With r²SCAN, we obtain for PaSc2Co2 [Immm] a reflectivity at 450 nm of 51 %, a reflectivity at 550 nm of 60 %, a reflectivity at 633 nm of 56 % and a reflectivity at 650 nm of 56 %. Calculations on B2 SmZn with r²SCAN yield a reflectivity at 450 nm of 53 %, a reflectivity at 550 nm of 53 %, a reflectivity at 633 nm of 56 % and a reflectivity at 650 nm of 56 %. With r²SCAN, we obtain for Ta2WFe [P4/mmm] a reflectivity at 450 nm of 56 %, a reflectivity at 550 nm of 56 %, a reflectivity at 633 nm of 55 % and a reflectivity at 650 nm of 54 %. Calculations on LiGaGe [P63mc] with r²SCAN yield a reflectivity at 450 nm of 63 %, a reflectivity at 550 nm of 56 %, a reflectivity at 633 nm of 50 % and a reflectivity at 650 nm of 50 %.